Calculated properties

* monoclinic TiSn3S3Se5 in Pm, no. 6: HSE06+D3 calculated minimum direct band gap 0.951 eV
* monoclinic silver bismuth tungsten oxide AgBiW2O8 in C2/m, no. 12, neutral vacant W site (4-fold site), periodic cell with 24 atoms: DFT (r2SCAN) (remark: doubtful: the cell isn't fully relaxed) calculated widest band gap in the vicinity of the Fermi level 1.096 eV, calculated energy of the lowest unoccupied state relative to the highest occupied state 0.235 eV